Ti2Rh (I4/mmm) / HSE06 / density of states within about 0.2 eV of the Fermi energy: 0.321 states/eV per atom / avg. Fermi velocity v_F: 5.460 10⁵ m/s
MgPt2Co (C2/m) / r2SCAN+rVV10 / volume per atom: 14.2 A^3/atom
HfAlC2 (P4/mmm) / vdW-DF-cx / E_form: -0.15 eV per atom
NaIrSeS (Cm) / HSE06 / crystal density: 7.086 g/cm³ / ⟨d_NN⟩: 2.538 Å / mean bond length at the S site for 3-fold coordination: 2.423 Å / mean bond length at the Se site for 3-fold coordination: 2.482 Å